Crystal & Symmetry & Case & Functional & Remark & Result \\
\hline
the reaction SiH3SiH2* → SiH3* + SiH2* on Co/Si-terminated CoSi(100) precovered with 12.8 Si per nm² & - & 1.17 nm² cell & harmonic transition-state theory on rev-vdW-DF2 & this method missed its lab check on clean surfaces' barriers & base-10 logarithm of the forward reaction rate constant in s⁻¹ at 200 °C 1.5; base-10 logarithm of the forward reaction rate constant in s⁻¹ at 300 °C 3.3; base-10 logarithm of the forward reaction rate constant in s⁻¹ at 400 °C 4.6; log10 k$_{b}$ (s⁻¹ per site, unit coverages) at 300 °C 1.8 \\
Rh on W's site in amorphous W39Si23N38 & - & mean over sites & RPBE on r2SCAN geometries & not checked against measurements; a learned potential made the glass; only 2 sites gave a value; sites were chosen for an easy hop of the host's atom & energy gained on bringing a W vacancy from far away to a neighbouring site 0.13 eV; excess activation energy of vacancy-mediated hopping over W's own (hop barrier difference less vacancy binding) -0.24 eV \\
Al substituting for Sc at the coincidence interface of Al3Sc(111) with two sheets of graphene & - & Γ$_{antisite}$ = 1/(0.87 nm²), surface cells 3:16, twist θ = 30°, graphene strain ε = 1.8% and 1.8% & r2SCAN+rVV10 & not checked against measurements; an idealized interface, with no sites tried inside the graphene & E$_{seg}$^FS, antisite from bulk Al$_{3}$Sc to the Al$_{3}$Sc fracture surface (negative = binding) -0.93 eV \\
[Cu(C$_{3}$H$_{2}$O$_{4}$)$_{2}$(H$_{2}$O)]²⁻ dissolved in water & - & square pyramidal, doublet, ligand bound by 4 carboxyl O; ligand, in any protonation state: malonate & ωB97M-V/SMD//B3LYP-D4 with no outer waters & - & HOMO energy level (E$_{HOMO}$) -9.430 eV; LUMO level (possibly a diffuse orbital) 0.086 eV; solvation free energy (continuum model) -758.0 kJ mol⁻¹; total dipole moment (COM origin) 2.07 D \\
gas-phase reaction CuCl(OH2) → CuCl + H2O & - & - & a collision-limit estimate on ωB97M-V//PBE0-D3(BJ) & not checked against measurements & upper bound on log10(k∞/s⁻¹) at 200 °C 4.3; upper bound on log10(k∞/s⁻¹) at 300 °C 6.4; upper bound on log10(k∞/s⁻¹) at 400 °C 7.8 \\
β-Si$_{3}$N$_{4}$(0001) surface with 6.0 NH$_{2}$ groups and 6.0 NH groups per nm² & - & etch step (*N)2(*NH)Si(OCH3) + HF(g) → (*N)2(*NH)SiF + CH3OH(g) (HF replacing OCH3), 1.50 nm² surface cell & RPBE//r2SCAN+rVV10 & r2SCAN+rVV10 missed its lab check on barriers & E(TS) − E(adsorbed reactants) 1.88 eV; transition state energy E$_{TS}$ referenced to the free reactants 1.54 eV; E(TS) − E(adsorbed products) 2.39 eV \\
w-AlN & - & Zr-for-Al substitution (Zr$_{\mathrm{Al}}$), spin magnetic moments of 1 and 2 μB in charge states 0 and -1, respectively & DFT-HSE06 & - & (0/-) defect level above the top of the valence band 5.23 eV; (0/-) defect level below the bottom of the conduction band 0.36 eV \\
SiH$_{2}$* ⟶ SiH* + H* at the Si-terminated (011) facet of IrSi (lattice constants b < a < c) & - & - & optB88-vdW//rev-vdW-DF2 & not checked against measurements & reaction energy at infinite separation of the adsorbed species 0.12 eV \\
211 MAX phase Nb$_{2}$AlC & - & r2SCAN lattice parameters and atomic positions & DFT-HSE06 & - & a-axis ρ₀λ figure of merit in the constant-mean-free-path approximation 9.96 ×10⁻¹⁶ Ω m²; ρ₀λ product along c (constant mean free path approximation) 42.9 ×10⁻¹⁶ Ω m²; ρλ product (constant mean free path, from the direction-averaged conductivity) 13.4 ×10⁻¹⁶ Ω m² \\
aqueous [MoOF2(OH)2]⁻ & - & distorted trigonal bipyramidal, doublet & B3LYP-D4/C-PCM with no outer waters & - & distance from the most positive H to its bonded O atom 0.972 Å; vibrational zero-point energy 87.5 kJ mol⁻¹; CN of Mo 5 \\
a (110) superlattice of rock-salt MgO and BeO & - & 1 and 1 cation planes in turn, stress-free, space group P21, pseudocubic axes a ≤ b, single domain at 0 K and fixed strain & r2SCAN+rVV10 with PBEsol's Born charges and ε∞ & not checked against measurements; the rock-salt cell is probably only metastable; r2SCAN+rVV10 misses the rise in permittivity seen in real (Be,Mg)O films & mean out-of-plane relative permittivity over a field sweep of ±1 MV cm⁻¹ 7.66; polarization induced by 1 MV/cm (normal to the layers, in the stiffer sense) 0.59 μC/cm²; energy density stored at 1 MV/cm (normal to the layers, in the stiffer sense) 0.29 J/cm³; polarization induced by 1 MV/cm (normal to the layers, in the softer sense) 0.59 μC/cm²; energy density stored at 1 MV/cm (normal to the layers, in the softer sense) 0.30 J/cm³ \\
In-Ga-Zn oxide (amorphous, 2:2:1 metal atomic ratio) & - & O atom (bonded to 2 In and 1 Ga; 3.89 Å from the defect) at interstitial H (charge +1; as a hydroxyl; nearest metals Ga at 2.3 Å, Ga at 2.4 Å, Ga at 2.6 Å, Zn at 2.7 Å and In at 2.7 Å) & DFT-r2SCAN & such values missed their lab check; a learned potential made the glass & ¹⁷O quadrupole coupling C_Q (eQV_zz/h) 4.83 MHz; quadrupolar asymmetry parameter η$_{Q}$ 0.43 \\
quartz (SiO$_{2}$) & P3$_{2}$21, No. 154 & P-for-Si substitution (P$_{\mathrm{Si}}$), spin magnetic moments of 1 and 0 μB in charge states 0 and -1, respectively, metastable in charge state 0 & HISS & one charge is never the lowest (negative U); such values missed their lab check & vertical transition energy for radiative electron capture, initial charge state 0 0.17 eV; Franck-Condon photoionization energy for electron release from charge -1 6.58 eV; vertical photoluminescence energy for hole capture at charge -1 2.40 eV; vertical photoionization energy for hole emission from charge state 0 8.81 eV \\
reaction Cu(dmap)2* + H* → Cu(dmap)* + Hdmap* on Cu(111) & - & Hdmap: 1-dimethylamino-2-propanol, dmap: 1-dimethylamino-2-propoxide & optB88-vdW//rev-vdW-DF2 & this method puts whole depositions too far uphill & reaction energy at infinite separation of the adsorbed species -0.13 eV \\
Ge-doped stepped Ru(10$\bar{1}$5) (one dopant atom on the Ru site 2.3 Å below the surface) & - & - & rev-vdW-DF2 & - & Δz of Ge from the topmost clean-surface atoms (positive outward) -2.36 Å; off-centre displacement of the germanium atom 0.07 Å; Ge–Ru NN distance 2.55 Å; Ge Bader charge 0.35 e; greatest distance moved by a host atom 0.10 Å \\
polar orthorhombic (Pca21) Hf0.5Zr0.5O2 with uncompensated vacancies on 1.56% of the O sites & - & stress-free, one quasi-random Hf16Zr16O63 cell, uniform polarization reversal through the tetragonal structure & r2SCAN+rVV10 & not checked against measurements & barrier height for polarization switching 61.1 meV per formula unit; energy of the polarization-reversed state with respect to the starting state, for a fixed dopant arrangement -0.3 meV per formula unit; ferroelectric polarization P$_{s}$ along c, half of the total reversal 2P_s 54.8 μC/cm2 \\
gas-phase dissociative ionization e⁻ + TaF5(SMe2) → TaF5 + Me2S⁺ + 2 e⁻ & - & - & ωB97M-V//ωB97X-D3(BJ) & not checked against measurements & 0 K thermochemical threshold energy 9.57 eV \\
bare W(110) & - & reaction RuCpEt(CO)2 → Ru(C5H5)(CO)2* + Et* (RuCpEt(CO)2 = dicarbonyl(cyclopentadienyl)(ethyl)ruthenium), 1.13 nm² cell & RPBE//r2SCAN+rVV10 & r2SCAN+rVV10 missed its lab check on barriers & E$_{TS}$ − E$_{IS}$, with the adsorbed state as initial state (IS) 0.55 eV; ΔE$_{TS}$ (vs. separated reactants) -0.79 eV \\
a-InZnO (In:Zn = 1:3) & - & Zn atom (bonded to 4 O; 3.35 Å from the defect) (the lower in coupling of 2 such) at an O vacancy holding one H (charge +1; as H on metal; the missing O was bonded to 4 Zn; nearest metals Zn at 1.7 Å, Zn at 2.0 Å, Zn at 2.4 Å, Zn at 2.6 Å and Zn at 3.4 Å) & HSE06 on r2SCAN geometries & such values missed their lab check; a learned potential made the glass; includes a lasting rearrangement of the glass & ⁶⁷Zn quadrupole coupling constant (C_Q) 12.5 MHz \\
bilayer of GaSe-type Ga2SSe (Se-Ga-Ga-S from the bottom) on H-MoTe2 in AbA CaaC stacking & - & stacking listed bottom to top, anions in uppercase, layers strained to a common in-plane lattice constant & DFT (LDA) & not checked against measurements & energy relative to AbA BccB stacking 11.39 meV per unit cell; vertical distance between the nearest atomic planes of adjacent layers 3.274 Å; dipole potential step (upper vacuum relative to lower vacuum) -126.5 mV; frequency of the shearing vibration between rigid layers 14.3 cm^-1; wavenumber of the rigid-layer breathing mode 25.1 cm^-1 \\
In-Ga-Zn oxide (amorphous, 2:1:1 metal atomic ratio) & - & O atom (bonded to 2 In and 1 Ga; to 2 In and 2 Ga without the defect; 3.34 Å from the defect) at an O vacancy holding two H (charge +2; as one H on metal and a hydroxyl; the missing O was bonded to 1 In, 1 Ga and 1 Zn; nearest metals Ga at 1.8 Å, Zn at 2.1 Å, In at 2.1 Å, Ga at 3.0 Å and Zn at 3.6 Å) & HSE06 on r2SCAN geometries & such values missed their lab check; a learned potential made the glass; includes a lasting rearrangement of the glass; the sign means little, as η is near 1 & ¹⁷O quadrupole coupling C_Q (eQV_zz/h) -3.81 MHz \\
In-doped monoclinic HfO$_{2}$ (P21/c) with In on 6.25% of cation sites and charge-compensating vacancies on 1.56% of O sites & - & Hf$_{30}$In$_{2}$O$_{63}$ SQS supercell, one configuration, matched to the polar phase's (001) plane at -2% biaxial strain, own lowest-energy orientation & DFT (LDA) & not checked against measurements & shortest cell edge in the pseudocubic setting 4.888 Å; median of the three pseudocubic lattice parameters 5.080 Å; longest edge of the pseudocubic cell 5.310 Å \\
thermal ALD of iridium on (211)-oriented iridium by sequential exposure to (C5H5)Ir(cod) and NH$_{3}$ & - & doses: 10 Pa for 2 s then 100 Pa for 10 s, with 5 s purges, cod: 1,5-cyclooctadiene & a mean-field microkinetic model on r2SCAN+rVV10//rev-vdW-DF2 (worse than guessing on published processes) & this model missed its lab check; every site acts as a step edge in the model; the model has no sink for the precursor's carbon, so any that stays limits growth; near this end, the cycles swing, perhaps falsely, and their mean is taken & lower limit of the ALD temperature window (scanned from 50 to 400 °C) 375 °C \\
H$_{3}$O⁺-promoted acid hydrolysis of the B–O bond of the BF$_{2}$–OSi(OH)$_{3}$ cluster in water (model of borosilicate glass) & - & 3 additional explicit water molecules, 1 M etchant, associative mechanism & ωB97M-V/SMD//B3LYP-D4 & this method missed its lab check; rough, as its top isn't a saddle; a lower path may exist; probably too high, as the hydronium must stay beside the bond & gas-phase electronic term ΔE‡_gas of the Gibbs energy of activation at 25 °C 36.6 kJ mol⁻¹; ΔΔG‡_solv (continuum model, 25 °C) -55.7 kJ mol⁻¹; zero-point component ΔE$_{ZPE}$ of the Gibbs activation energy at 25 °C 9.4 kJ mol⁻¹; thermal enthalpy term ΔH‡_therm of the Gibbs energy of activation at 25 °C -3.0 kJ mol⁻¹; entropic component of the activation free energy (−TΔS, 25 °C) 58.3 kJ mol⁻¹ \\